Calculated properties

PET-OMat-S (machine-learned potential) predicts that CsNaMg$_2$Bi$_2$ [No. 99] has an isotropic shear modulus μ (Hill approximation) of 7.26 GPa, a Young's modulus E in the Hill approximation of 18.13 GPa, an elastic modulus C$_{11}$ of 39.47 GPa, an elastic modulus C$_{12}$ of 3.20 GPa, an elastic modulus C$_{13}$ of 5.25 GPa and an elastic modulus C$_{33}$ of 13.49 GPa.
PET-OMat-S (machine-learned potential) predicts that Al$_6$PAs$_3$Sb$_2$ [No. 156] has an isotropic shear modulus μ (Hill approximation) of 33.19 GPa, a Young's modulus E in the Hill approximation of 84.12 GPa, an elastic modulus C$_{11}$ of 107.3 GPa, an elastic modulus C$_{12}$ of 39.52 GPa, an elastic modulus C$_{13}$ of 30.40 GPa and an elastic modulus C$_{33}$ of 127.3 GPa.
PET-OMat-S (machine-learned potential) gives IrSi$_2$ [No. 58] an isotropic shear modulus μ (Hill approximation) of 76.38 GPa, a Young's modulus E in the Hill approximation of 199.0 GPa, a highest phonon frequency at q = 0 for the cell used in the calculation of 440.8 cm^-1, a Poisson's ratio from the Hill-averaged bulk and shear moduli of 0.302, a longitudinal wave speed c$_L$ in a polycrystal of 5.547 km/s and a transverse wave speed c$_T$ in a polycrystalline solid of 2.952 km/s.
PBEsol gives ScInAl$_2$N$_4$ [No. 12] an isotropic shear modulus μ (Hill approximation) of 145.0 GPa, a Young's modulus E in the Hill approximation of 357.5 GPa, a Poisson's ratio from the Hill-averaged bulk and shear moduli of 0.233, a longitudinal wave speed c$_L$ in a polycrystal of 8.650 km/s and a transverse wave speed c$_T$ in a polycrystalline solid of 5.105 km/s.
PET-MAD-S 1.6 (machine-learned potential) predicts that In5AsSb4 [I-4m2] has an isotropic shear modulus μ (Hill approximation) of 22.21 GPa, a Young's modulus E in the Hill approximation of 57.36 GPa, an elastic modulus C$_{11}$ of 80.83 GPa, an elastic modulus C$_{12}$ of 20.53 GPa, an elastic modulus C$_{13}$ of 36.35 GPa and an elastic modulus C$_{33}$ of 64.50 GPa.
SevenNet-l3i5 (machine-learned potential) predicts that SrCdIn2Ge [I4mm] (remark: doubtful: it relaxed to a cell whose proportions differ from the given one's by over 8%) has an isotropic shear modulus μ (Hill approximation) of 5.83 GPa, a Young's modulus E in the Hill approximation of 16.54 GPa, an elastic modulus C$_{11}$ of 41.61 GPa, an elastic modulus C$_{12}$ of 32.53 GPa, an elastic modulus C$_{13}$ of 27.62 GPa and an elastic modulus C$_{33}$ of 43.49 GPa.
PBEsol predicts that InB$_2$N$_2$P [No. 119] has an isotropic shear modulus μ (Hill approximation) of 117.8 GPa, a Young's modulus E in the Hill approximation of 292.4 GPa, an elastic modulus C$_{11}$ of 360.5 GPa, an elastic modulus C$_{12}$ of 49.92 GPa, an elastic modulus C$_{13}$ of 127.9 GPa and an elastic modulus C$_{33}$ of 380.7 GPa.
PBEsol predicts that RbCdClBr$_2$ [No. 11] has an isotropic shear modulus μ (Hill approximation) of 7.32 GPa, a Young's modulus E in the Hill approximation of 19.26 GPa, a Poisson's ratio from the Hill-averaged bulk and shear moduli of 0.315, a longitudinal wave speed c$_L$ in a polycrystal of 2.560 km/s and a transverse wave speed c$_T$ in a polycrystalline solid of 1.331 km/s.
PBEsol gives Ag$_3$Al$_5$ [No. 187] an isotropic shear modulus μ (Hill approximation) of 37.55 GPa, a Young's modulus E in the Hill approximation of 99.73 GPa, an elastic modulus C$_{11}$ of 165.1 GPa, an elastic modulus C$_{12}$ of 61.57 GPa, an elastic modulus C$_{13}$ of 65.96 GPa and an elastic modulus C$_{33}$ of 152.1 GPa.
PET-OMat-S (machine-learned potential) predicts that Al$_2$STe$_2$ [No. 44] has an isotropic shear modulus μ (Hill approximation) of 14.10 GPa, a Young's modulus E in the Hill approximation of 33.83 GPa, a Poisson's ratio from the Hill-averaged bulk and shear moduli of 0.199, a longitudinal wave speed c$_L$ in a polycrystal of 3.176 km/s, a transverse wave speed c$_T$ in a polycrystalline solid of 1.946 km/s and a θ$_D$ from the mean sound velocity of 204.9 K.
MACE-MPA-0 (machine-learned potential) gives PtAu$_2$Cu$_9$ [No. 164] an isotropic shear modulus μ (Hill approximation) of 51.10 GPa, a Young's modulus E in the Hill approximation of 137.0 GPa, an elastic modulus C$_{11}$ of 226.9 GPa, an elastic modulus C$_{12}$ of 108.1 GPa, an elastic modulus C$_{13}$ of 93.50 GPa and an elastic modulus C$_{33}$ of 242.5 GPa.
PET-OMat-S (machine-learned potential) predicts that NbNi [No. 123] has an isotropic shear modulus μ (Hill approximation) of 52.33 GPa, a Young's modulus E in the Hill approximation of 143.0 GPa, an elastic modulus C$_{11}$ of 311.0 GPa, an elastic modulus C$_{12}$ of 103.9 GPa, an elastic modulus C$_{13}$ of 124.3 GPa and an elastic modulus C$_{33}$ of 277.4 GPa. Measurements on NbNi (amorphous) find a Young's modulus of 129 GPa.
PET-MAD-S 1.6 (machine-learned potential) predicts that Ca$_2$AuZn$_3$ [No. 166] has an isotropic shear modulus μ (Hill approximation) of 28.68 GPa, a Young's modulus E in the Hill approximation of 73.97 GPa, an elastic modulus C$_{11}$ of 95.54 GPa, an elastic modulus C$_{12}$ of 41.34 GPa, an elastic modulus C$_{13}$ of 38.13 GPa and an elastic modulus C$_{33}$ of 101.0 GPa.
PET-OMAD-S (machine-learned potential) gives Ba$_2$RuH$_6$ [No. 225] an isotropic shear modulus μ (Hill approximation) of 20.00 GPa, a Young's modulus E in the Hill approximation of 51.80 GPa, an elastic modulus C$_{11}$ of 75.48 GPa, an elastic modulus C$_{12}$ of 25.51 GPa, an elastic modulus C$_{44}$ of 17.22 GPa and a Poisson's ratio from the Hill-averaged bulk and shear moduli of 0.295.
PET-OMat-S (machine-learned potential) gives Ga$_2$AlPSb$_2$ [No. 119] an isotropic shear modulus μ (Hill approximation) of 14.92 GPa, a Young's modulus E in the Hill approximation of 41.53 GPa, an elastic modulus C$_{11}$ of 83.28 GPa, an elastic modulus C$_{12}$ of 58.20 GPa, an elastic modulus C$_{13}$ of 45.10 GPa and an elastic modulus C$_{33}$ of 111.3 GPa.
PET-MAD-S 1.6 (machine-learned potential) gives Cs$_2$PbF$_6$ [No. 164] an isotropic shear modulus μ (Hill approximation) of 11.83 GPa, a Young's modulus E in the Hill approximation of 29.99 GPa, an elastic modulus C$_{11}$ of 42.50 GPa, an elastic modulus C$_{12}$ of 16.84 GPa, an elastic modulus C$_{13}$ of 14.93 GPa and an elastic modulus C$_{33}$ of 24.16 GPa.
MACE-MPA-0 (machine-learned potential) gives Mn$_3$Co$_4$Zn [No. 166] an isotropic shear modulus μ (Hill approximation) of 88.27 GPa, a Young's modulus E in the Hill approximation of 224.6 GPa, an elastic modulus C$_{11}$ of 311.2 GPa, an elastic modulus C$_{12}$ of 104.8 GPa, an elastic modulus C$_{13}$ of 79.08 GPa and an elastic modulus C$_{33}$ of 331.6 GPa.
rVV10 gives BiSb$_3$S$_4$Te$_2$ [No. 8] an isotropic shear modulus μ (Hill approximation) of 20.71 GPa, a Young's modulus E in the Hill approximation of 52.14 GPa, a highest phonon frequency at q = 0 for the cell used in the calculation of 236.6 cm^-1 and a Poisson's ratio from the Hill-averaged bulk and shear moduli of 0.259.
SG4 gives Cd$_2$Zn$_4$S$_3$Te$_3$ [No. 156] an isotropic shear modulus μ (Hill approximation) of 18.14 GPa, a Young's modulus E in the Hill approximation of 49.01 GPa, an elastic modulus C$_{11}$ of 79.21 GPa, an elastic modulus C$_{12}$ of 43.69 GPa, an elastic modulus C$_{13}$ of 36.62 GPa and an elastic modulus C$_{33}$ of 101.5 GPa.
PBEsol gives Ag$_2$CdSiS$_4$ [No. 121] an isotropic shear modulus μ (Hill approximation) of 18.32 GPa, a Young's modulus E in the Hill approximation of 50.48 GPa, an elastic modulus C$_{11}$ of 84.95 GPa, an elastic modulus C$_{12}$ of 61.90 GPa and an elastic modulus C$_{13}$ of 60.40 GPa.
SevenNet-0 (machine-learned potential) gives Sn$_2$Cd$_2$SeTe$_3$ [No. 6] an isotropic shear modulus μ (Hill approximation) of 5.55 GPa, a Young's modulus E in the Hill approximation of 15.50 GPa, a highest phonon frequency at q = 0 for the cell used in the calculation of 156.0 cm^-1, a Poisson's ratio from the Hill-averaged bulk and shear moduli of 0.396, a longitudinal wave speed c$_L$ in a polycrystal of 2.395 km/s and a transverse wave speed c$_T$ in a polycrystalline solid of 0.994 km/s.
SevenNet-0 (machine-learned potential) predicts that TaIrAl [No. 189] has an isotropic shear modulus μ (Hill approximation) of 34.51 GPa, a Young's modulus E in the Hill approximation of 97.66 GPa, an elastic modulus C$_{11}$ of 242.5 GPa, an elastic modulus C$_{12}$ of 176.1 GPa, an elastic modulus C$_{13}$ of 174.9 GPa and an elastic modulus C$_{33}$ of 202.7 GPa.
rigid-ion Morse (force field) predicts that SrCa$_3$Sn$_2$O$_8$ [No. 6] has an isotropic shear modulus μ (Hill approximation) of 60.67 GPa, a Young's modulus E in the Hill approximation of 156.1 GPa, a highest phonon frequency at q = 0 for the cell used in the calculation of 713.4 cm^-1, a ΔH$_{mix}$ relative to Ca$_2$SnO$_4$ (Pbam) and Sr$_2$SnO$_4$ (Pbam) of 6.720 meV per atom, a Poisson's ratio from the Hill-averaged bulk and shear moduli of 0.287 and a longitudinal wave speed c$_L$ in a polycrystal of 6.377 km/s.
SevenNet-0 (machine-learned potential) predicts that Sc$_3$C$_2$ [No. 166] has an isotropic shear modulus μ (Hill approximation) of 35.90 GPa, a Young's modulus E in the Hill approximation of 89.67 GPa, an elastic modulus C$_{11}$ of 192.1 GPa, an elastic modulus C$_{12}$ of 58.69 GPa, an elastic modulus C$_{13}$ of 22.92 GPa and an elastic modulus C$_{33}$ of 54.41 GPa.
PET-OMAD-S (machine-learned potential) predicts that InGaSe$_2$ [No. 31] has an isotropic shear modulus μ (Hill approximation) of 18.48 GPa, a Young's modulus E in the Hill approximation of 45.76 GPa, a Poisson's ratio from the Hill-averaged bulk and shear moduli of 0.238, a longitudinal wave speed c$_L$ in a polycrystal of 3.009 km/s, a transverse wave speed c$_T$ in a polycrystalline solid of 1.764 km/s and a θ$_D$ from the mean sound velocity of 202.0 K.
PET-OMAD-S (machine-learned potential) gives ScGaAl$_2$N$_4$ [No. 65] an isotropic shear modulus μ (Hill approximation) of 159.6 GPa, a Young's modulus E in the Hill approximation of 393.6 GPa, a Poisson's ratio from the Hill-averaged bulk and shear moduli of 0.233, a longitudinal wave speed c$_L$ in a polycrystal of 9.593 km/s, a transverse wave speed c$_T$ in a polycrystalline solid of 5.658 km/s and a θ$_D$ from the mean sound velocity of 885.8 K.
SevenNet-0 (machine-learned potential) gives K2NaAgF6 [Fm-3m] (remark: doubtful: the cell is unstable against strain in DFT) an isotropic shear modulus μ (Hill approximation) of 15.75 GPa, a Young's modulus E in the Hill approximation of 41.16 GPa, an elastic modulus C$_{11}$ of 65.23 GPa, an elastic modulus C$_{12}$ of 20.51 GPa, an elastic modulus C$_{44}$ of 12.42 GPa and a Poisson's ratio from the Hill-averaged bulk and shear moduli of 0.306.
MACE-MPA-0 (machine-learned potential) predicts that Rh$_2$FeAl [No. 123] has an isotropic shear modulus μ (Hill approximation) of 85.64 GPa, a Young's modulus E in the Hill approximation of 227.1 GPa, an elastic modulus C$_{11}$ of 345.4 GPa, an elastic modulus C$_{12}$ of 130.6 GPa, an elastic modulus C$_{13}$ of 175.9 GPa and an elastic modulus C$_{33}$ of 301.9 GPa.
SevenNet-0 (machine-learned potential) gives Pb$_2$HfZrO$_6$ [No. 1] an isotropic shear modulus μ (Hill approximation) of 53.42 GPa, a Young's modulus E in the Hill approximation of 136.2 GPa, a highest phonon frequency at q = 0 for the cell used in the calculation of 748.7 cm^-1, a Poisson's ratio from the Hill-averaged bulk and shear moduli of 0.274, a longitudinal wave speed c$_L$ in a polycrystal of 4.430 km/s and a transverse wave speed c$_T$ in a polycrystalline solid of 2.470 km/s.
PET-OMat-S+D3(BJ) (machine-learned potential) predicts that ZnCu2GeTeSe3 [Cm] has an isotropic shear modulus μ (Hill approximation) of 24.85 GPa, a Young's modulus E in the Hill approximation of 65.94 GPa, a Poisson's ratio from the Hill-averaged bulk and shear moduli of 0.327, a longitudinal wave speed c$_L$ in a polycrystal of 4.105 km/s, a transverse wave speed c$_T$ in a polycrystalline solid of 2.083 km/s and a θ$_D$ from the mean sound velocity of 245.1 K.
MACE-MPA-0 (machine-learned potential) gives Ir$_2$CuAl [No. 225] an isotropic shear modulus μ (Hill approximation) of 97.53 GPa, a Young's modulus E in the Hill approximation of 257.6 GPa, an elastic modulus C$_{11}$ of 328.2 GPa, an elastic modulus C$_{12}$ of 194.8 GPa, an elastic modulus C$_{44}$ of 125.8 GPa and a Poisson's ratio from the Hill-averaged bulk and shear moduli of 0.321.
SevenNet-0 (machine-learned potential) predicts that SrYGa4 [I-4m2] has an isotropic shear modulus μ (Hill approximation) of 12.83 GPa, a Young's modulus E in the Hill approximation of 35.56 GPa, an elastic modulus C$_{11}$ of 65.54 GPa, an elastic modulus C$_{12}$ of 39.49 GPa, an elastic modulus C$_{13}$ of 44.76 GPa and an elastic modulus C$_{33}$ of 85.66 GPa.